Computed values

scalar-relativistic ωB97M-V predicts that a pair of neutral Ar and Bi atoms in vacuum (lowest electronic state found, relative to the separated-atom limit) (remark: not checked against measurements; lacks spin-orbit coupling, which matters here) has an energy relative to the separated atoms at R = 1.6 Å of 21.67 eV, an energy relative to the separated atoms at R = 1.8 Å of 10.75 eV, an energy relative to the separated atoms at R = 2 Å of 5.544 eV, an energy relative to the separated atoms at R = 2.2 Å of 3.086 eV, an energy relative to the separated atoms at R = 2.4 Å of 1.951 eV and an energy relative to the separated atoms at R = 2.6 Å of 1.294 eV.